We ran r²SCAN+rVV10 on Zn10Sc4Sr3 in P-6m2 and found that its incompressibility is 42 GPa. When NbTa3N4 in P-62m is calculated with r²SCAN, the incompressibility is 324 GPa. We ran r²SCAN on AlScCa2O5 in Pnma and found that its incompressibility is 127 GPa. We ran r²SCAN on ScAgSrTeO6 in Pc and found that its incompressibility is 158 GPa. When Zr4Bi4BaRb5CsO18 in P2/m is calculated with r²SCAN, the incompressibility is 60 GPa. We ran r²SCAN on WZr11C12 in C2/m and found that its incompressibility is 243 GPa. We ran r²SCAN on pyrochlore Ir2Tl2O7 and found that its incompressibility is 188 GPa. When Hf2RbS4 in P21/m is calculated with r²SCAN, the incompressibility is 40 GPa. We ran r²SCAN on Zr2Ti2N3 in C2/m and found that its incompressibility is 219 GPa. When Al7Ti3Si2 in Immm is calculated with r²SCAN, the incompressibility is 122 GPa. When Y8C3N in R-3m is calculated with r²SCAN+rVV10, the incompressibility is 70 GPa. We ran r²SCAN on SnCu8 in I4/mmm and found that its incompressibility is 145 GPa. When Ti4Sb3O2 in P4/mmm is calculated with r²SCAN, the incompressibility is 91 GPa. When Ru2LaB2 in Fddd is calculated with r²SCAN, the incompressibility is 177 GPa. We ran r²SCAN+rVV10 on LuBi in P63/mmc and found that its incompressibility is 62 GPa. When NaSr8Cu3(AsO4)7(SO4) in P1 is calculated with r²SCAN+U, the incompressibility is 56 GPa. When Au2Zr3LiN in Fd-3m is calculated with r²SCAN, the incompressibility is 140 GPa. When YCs3As2 in Ibam is calculated with r²SCAN, the incompressibility is 15 GPa. When Ba2NiF6 in I4/mmm is calculated with r²SCAN+U+rVV10, the incompressibility is 73 GPa. We ran r²SCAN on Al12Sr8AsO24I in P-43m and found that its incompressibility is 81 GPa. We ran r²SCAN+rVV10 on TaBa2As3 in Pnma and found that its incompressibility is 42 GPa. When Sc2TaC2Br in P63/mmc is calculated with r²SCAN, the incompressibility is 137 GPa. We ran r²SCAN on Ti4Pb6Cs6Si2O21 in P-31m and found that its incompressibility is 37 GPa. We ran r²SCAN on NaNb2O4 in Pmmn and found that its incompressibility is 103 GPa. We ran r²SCAN+rVV10 on Cu9Mg2GaSn4Te16 in P2 and found that its incompressibility is 52 GPa. When NiRh2Pt2 in I4/mmm is calculated with r²SCAN, the incompressibility is 257 GPa. When Ti4B2O11 in P2/c is calculated with r²SCAN, the incompressibility is 157 GPa. When MoIn31O32 in P4mm is calculated with r²SCAN, the incompressibility is 96 GPa. We ran r²SCAN+rVV10 on In3CuNi in P3m1 and found that its incompressibility is 101 GPa. When Hf3Sc6C6Sb2 in P-31m is calculated with r²SCAN, the incompressibility is 120 GPa. We ran r²SCAN on RhAlLa2O6 in P21/c and found that its incompressibility is 191 GPa. When PdMg4LiF12 in P21212 is calculated with PBEsol, the incompressibility is 78 GPa.